Computed values

formula & space group & system & functional & remark & result \\
\hline
Y-Cu-Ga compound Y$_3$Cu$_8$Ga & Cm & Ta$_{\mathrm{Y}}$ (next to 12 Cu, 1 Ga and 3 Y), 1 in 9 & HSE06 & - & N(E) within ~0.4 eV of E$_F$ 0.439 states/eV per atom \\
La$_6$Sc$_3$Pd$_2$Ir$_{10}$Sb$_9$ & C2 & middle pair & optB88-vdW & doubtful: it includes the strain energy of another functional's geometry & binding energy E$_b$ of the defect pair (negative for attraction) 0.067 eV \\
Fe-Co compound Fe$_{15}$Co & Pm-3m & V$_{\mathrm{Fe}}^{×}$ (site 4 of 4), 32-atom cell & r²SCAN & - & N(E) within ~0.4 eV of E$_F$ 0.689 states/eV per atom; electron spin polarization in an energy window around E$_F$ -60.12 %; total spin moment m$_s$ of the cell 81.09 μ_B; maximum site-projected spin moment 2.957 μ_B \\
zinc vanadium manganese oxide (Zn$_2$V$_3$MnO$_8$) & C2/m & v$_{\mathrm{V}}^{×}$ (site 1 of 2), 28-atom cell & PBEsol & - & average outward displacement of the defect's nearest neighbors 0.143 angstrom; maximum host-atom displacement 0.258 angstrom \\